Computed values

bare (001) surface of C54-TiSi₂, surface Ti atom (bonded to H and 7 Si, and to C and Al of the adsorbate; 0.1 Å above the adsorbate-free surface's top heavy atom) beside reacted AlMeCl2 (inserted into a surface bond), θ = 0.64 nm⁻² by RPBE ΔSCF on r2SCAN+rVV10 geometries (remark: its lab check passed, but had no case like this; the thin slab distorts; the surface is metastable, as it has a lower form; its calibration, in a metal, may not carry over; other products may be lower) => binding energy of the Ti 2p3/2 photoemission line (zero at the Fermi level, calibrated using one measured line) 453.90 eV
TaCl₅ adsorbed on the CH₃-precovered Si-terminated TaSi₂(10-12) surface (6.5 CH₃/nm²), surface cell area 1.53 nm² by r2SCAN+rVV10//rev-vdW-DF2 (remark: a rough estimate, and no saddle; the path's top lies elsewhere) => E_barrier for adlayer penetration, from the gas phase 0.28 eV
alpha-aluminium oxide, C atom occupying an O lattice site paired with a Si atom occupying an Al lattice site, q = 0, S = 1/2, approximately C1 symmetry by r2SCAN on HSE06 geometries => net spin magnetization summed over all Al sites 0.07 electrons, net spin magnetization summed over all C sites 0.74 electrons, net spin magnetization summed over all O sites 0.18 electrons, net spin magnetization summed over all Si sites 0.01 electrons
quartz (silicon(IV) oxide) (space group P3₂21, #154), P atom occupying a Si lattice site paired with a H interstitial, overall spin moment 1 μB when the defect charge is +1, 0 μB when it is 0, metastable arrangement when it is 0 by HSE06 (remark: it has rearranged away from the named sites; one charge is never the lowest (negative U); such values missed their lab check) => lattice relaxation energy in charge state +1, starting from the relaxed structure of charge state 0 1.77 eV, lattice relaxation energy in charge state 0, starting from the relaxed structure of charge state +1 2.05 eV
rhombohedral elemental bismuth (space group R-3m, #166), cleavage on the (11-20) plane, A7 structure, stepped cleavage in a 7.85 × 8.69 Å cell, γ = 108° by r2SCAN (remark: not checked against measurements; may depend on the slab's thickness) => Griffith work of fracture after relaxation (both fracture surfaces together, lowest-energy structure identified by r2SCAN) 0.845 J m-2
vacancy-compensated P21/c HfO₂ with 12.5 cation% La and 3.12% of the O sites empty (dopants filling adjacent cation layers in sequence, layer normal along c of the polar phase), Hf₂₈La₄O₆₂ periodic cell, no epitaxial constraint, relaxed lattice by r2SCAN+rVV10 (remark: not checked against measurements; the polar phase is strongly distorted) => relative energy with respect to the ferroelectric Pca2_1 phase 5.1 meV per formula unit
outward O diffusion at the N-terminated (10-11) surface of ε-TaN, 1.2 O nm⁻², initial state: lowest-energy site 2.15–4.3 Å deep, final state: lowest-energy site ≤ 2.15 Å deep by BEEF-vdW on rescaled rev-vdW-DF2 geometries (remark: not checked against measurements; the saddle leads to a state with a displaced host atom; not the effective barrier, as the route passes a lower minimum that would trap the atom) => saddle-point energy relative to the initial site, ZPE not included 1.15 eV
splitting of chemisorbed AlHI₂ into adsorbed AlI₂ and a hydrogen adatom on Al-terminated Ni₂Al₃(10-11) by harmonic transition-state theory on rev-vdW-DF2 (remark: this method missed its lab check on barriers) => log10 k_fwd (s⁻¹) at 200 °C 7.1, log10 k_fwd (s⁻¹) at 300 °C 8.1, log10 k_fwd (s⁻¹) at 400 °C 8.8, lg(k_rev/s⁻¹) at 300 °C, site-normalised, unit coverages 9.7, log10 γ at 300 °C, γ = reaction probability per gas-surface collision 0.0
amorphous In-Zn-O with In:Zn = 2:1, In atom (neighbours O at 2.10, 2.12, 2.15, 2.29 and 2.58 Å; H at 1.99 Å; nearest metal In at 3.25 Å; 1.99 Å from the defect) at interstitial H (charge -1; as H on metal; nearest metals In at 2.0 Å, In at 2.1 Å, In at 2.8 Å, In at 3.0 Å and Zn at 3.0 Å) by r2SCAN (remark: such values missed their lab check, which had only other elements; a learned potential made the glass; usually not the lowest form at this charge; includes a lasting rearrangement of the glass) => quadrupole coupling constant C_Q of ¹¹⁵In 238 MHz, EFG tensor asymmetry 0.46
3C-carborundum, Y atom occupying a Si lattice site, charge state q = 0, spin S = 1/2, defect density 1×10²⁰ cm⁻³ by HSE06 (partly with r2SCAN force constants) + T-matrix and Boltzmann transport (remark: the same calculation in r2SCAN missed its lab check; leaves out scattering by the defect's spin or reorientation; may not be converged in the phonon mesh; from a small supercell, whose images affect the defect strongly) => reduction in lattice thermal conductivity at 300 K 65 %, defect-induced thermal resistivity at 300 K 3.4 m K/kW
tetragonal ordered AlSb₀.₅As₀.₅ (space group P-4m2, #115), Ta interstitial, atomically ordered alloy by r2SCAN+rVV10 with HSE06 band edges (remark: a lower state may be missing; such peaks were too low in GaN) => free-to-bound emission peak (radiative hole capture, initial q = +1) 0.63 eV
Mo occupying Si sites at the coincidence-lattice interface of tetragonal WSi₂(110) against Ti-terminated TiN(111), 1 solute per 0.71 nm², 4:9 surface unit cell match, twist angle 0.2°, TiN strain 1.2% and 0.4% by PBEsol (remark: the same calculation in r2SCAN missed its lab check; an idealized interface, with no sites tried inside the TiN; the conductor would break within itself first) => Rice-Wang embrittlement energy per solute atom, signed negative for embrittlers and positive for cohesion enhancers, solute ending up on the WSi₂ fracture surface -0.91 eV
bixbyite indium sesquioxide (space group Ia-3, #206), Ga atom occupying an In lattice site paired with an O vacancy, most favourable atomic arrangement for each defect charge by DD-r2SCAN (remark: not checked against measurements) => algebraically smallest eigenvalue of Pij, the elastic dipole tensor, in the +2 charge state with EF at the valence-band edge (positive if the crystal expands) -8.4 eV, middle of the three eigenvalues of the elastic dipole P, charge state q = +2, Fermi level pinned at the VBM, P > 0 for expansion -5.0 eV, P_max(q = +2, EF = E_VBM), largest eigenvalue of the elastic dipole tensor (positive = expansion) -3.8 eV
cleavage of the Si–Si bond in the Si cluster model Si(SiH₃)(OH)₂-SiH₃ by aqueous OH⁻, explicit solvation by 6 further H2O, 1 mol dm⁻³ etchant, by an associative mechanism by LC-ωPBE-D3(BJ)/SMD//B3LYP-D4 (remark: this method missed its lab check) => ΔG of the product complex vs. separated reactants (25 °C) -125.4 kJ/mol
luzonite-type Ga₀.₇₅Al₀.₂₅As, Pd atom occupying a Ga lattice site, atomically ordered alloy by r2SCAN (remark: this charge state isn't settled) => nearest-neighbor Pd-As distance (charge state 0) 2.41 Å, Pd displacement from the ideal lattice site, charge state 0 0.24 Å, nearest-neighbor Pd-As distance (charge state -1) 2.44 Å, Pd displacement from the ideal lattice site, charge state -1 0.16 Å
amorphous InGaZnO_x (In/Ga/Zn molar ratio 5/1/3), O atom (bonded to 1 In, 1 Ga and 2 Zn; 2.61 Å from the defect) at an O vacancy holding two H (charge +2; as one H on metal and a hydroxyl; the missing O was bonded to 2 In and 2 Zn; nearest metals In at 1.9 Å, Zn at 2.1 Å, Zn at 2.2 Å, In at 2.6 Å and Zn at 3.7 Å) by r2SCAN (remark: such values missed their lab check; a learned potential made the glass) => ¹⁷O quadrupolar coupling constant C_Q 2.79 MHz, EFG tensor asymmetry 0.78
diamond cubic elemental silicon (space group Fd-3m, #227), substitutional Br impurity, 1 × 10²⁰ cm⁻³ defects in the +2 charge state, 1 unpaired electron each, excluding scattering by free carriers by HSE06 (partly with r2SCAN force constants) + T-matrix and Boltzmann transport (remark: the same calculation in r2SCAN missed its lab check on dopants that give free carriers; leaves out scattering by the defect's spin or reorientation; from a small supercell, whose images affect the defect strongly; rough, as an atom is too loosely held to be harmonic) => reduction in lattice thermal conductivity at 300 K 66 %, defect-induced thermal resistivity at 300 K 11 m K/kW
exchange reaction WOF₄(g) + SiH(CH₃)₃(g) → WH(O)F₃(g) + SiF(CH₃)₃(g) by transition-state theory with Eckart tunneling on ωB97M-V//ωB97X-D3(BJ) (remark: not checked against measurements) => log10 of the per-collision reaction probability at 100 °C in the high-pressure limit -13.1, log10 of the per-collision reaction probability at 200 °C in the high-pressure limit -11.5, log10 of the per-collision reaction probability at 300 °C in the high-pressure limit -10.4, log10 of the per-collision reaction probability at 400 °C in the high-pressure limit -9.7
amorphous InGaZnO_x (In/Ga/Zn molar ratio 1/4/1), Ga atom (bonded to 4 O; to 5 O without the defect; 2.04 Å from the defect) at an O vacancy holding one H (charge +1; as H on metal; the missing O was bonded to 1 In and 2 Ga; nearest metals Ga at 2.0 Å, In at 2.1 Å, Ga at 2.2 Å, Ga at 3.1 Å and In at 3.6 Å) by HSE06 on r2SCAN geometries (remark: such values missed their lab check; a learned potential made the glass) => ⁷¹Ga quadrupole coupling constant (C_Q) -25.1 MHz
adsorbate-free zinc-blende ZnS(110) surface, etch step *ZnCl + HCl(g) → *ZnCl-Cl + H (on 1 S) (HCl splitting its H-Cl bond; once the site has reacted with 1 HCl), 1.22 nm² surface cell by RPBE//r2SCAN+rVV10 (remark: not checked against measurements; other bonds change too) => reaction energy ΔE for the same dissociation step (most stable product found relative to the isolated reactants, possibly bonded differently than in the equation) -0.18 eV
SiHCl₂ on Co/Si-terminated CoSi(100) with preadsorbed Cp (1.9 nm⁻²), surface cell area 1.56 nm² by rev-vdW-DF2 => shortest Si-Co distance (adsorbate Si, surface Co) 2.24 Å, shortest Si_ads–Si_surf distance 2.66 Å, shortest H-Co distance (adsorbate H, surface Co) 1.59 Å, maximum Cl-Si bond length within the adsorbate 2.14 Å, adsorbate Si–H bond length 1.75 Å
Al(CH3CH(CH2)CH3)2 adsorbed on Al/Cu-terminated θ-CuAl2(101) by RPBE//rev-vdW-DF2 (remark: the same calculation in rev-vdW-DF2 missed its lab check) => formation energy referenced to solid Al and gas-phase CH₄ and H₂ 6.27 eV
clean (100) surface of germanium with p(2×2) ordering of buckled dimers, surface Ge atom (bonded to 3 Ge, and to Si of the adsorbate; 0.4 Å below the adsorbate-free surface's top heavy atom) beside the adsorbed product of the step SiH2(NEt2)2 → SiH2(NEt2)* + NEt2*, θ = 0.78 nm⁻² by r2SCAN+rVV10 (remark: the product may have lower forms) => shortest Ge–Ge bond length 2.47 Å, longest Ge–Ge bond length 2.50 Å, d(Ge–Si_ads) 2.41 Å
AlN(0001), with three F for every four top Al atoms, surface Al atom (bonded to 3 N, and to Cl of the adsorbate; 1.7 Å below the adsorbate-free surface's top heavy atom; one of 2 alike) beside intact adsorbed AlCl3, coverage 1.00 per nm² by PBEsol ΔSCF on r2SCAN+rVV10 geometries (remark: its lab check passed, but had no case like this; the slab has an unscreened polarization field; partly dissociated, with a bond stretched by over 18%; the slab's own field lowers the top's lines by roughly 0.55 eV against the substrate's; at best metastable, as a reacted form is lower; a bond of the surface opens) => ΔEB(Al 2p3/2) relative to the substrate line 0.14 eV